{"compound": "cubic In₂O₃", "system": "cadmium replacing indium (CdIn), C2-symmetric In site, charge -1", "method": "PBEsol", "on-site force constant of Cd (softest direction) [eV/Å²]": 7.0, "on-site force constant of Cd (intermediate direction) [eV/Å²]": 10.4, "on-site force constant of Cd (stiffest direction) [eV/Å²]": 12.8}